DFT results

* Al1 As8 Ga7 in F-43m, cubic, Sn substituting for As (SnAs), an ordered alloy, on the 16e site with 4 Ga neighbours at a mean 2.46 Å: r²SCAN unpaired electron count at charge 0 1, unpaired electron count at charge -1 0.0, local magnetic moment on the Sn atom in charge state 0, within its PAW sphere 0.14 μ_B